compound; symmetry; case; functional; result
Cd2MgSe2S; Cmc21; Pm-for-Cd substitution (PmCd), under the most favorable growth conditions for the defect; r2SCAN+rVV10 with HSE06 band edges; "E_form at the VBM (q = +1) -0.76 eV; E_form at the VBM (q = 0) 1.67 eV; E_form at the VBM (q = -1) 4.85 eV"
Zn3Mo2O9; P21/m; Ce on Zn's site, site 2a at 0 0 0, in the growth that favours it most; r2SCAN with HSE06 band edges; "E_form at the VBM (q = +2) -3.15 eV; E_form at the VBM (q = +1) -0.97 eV"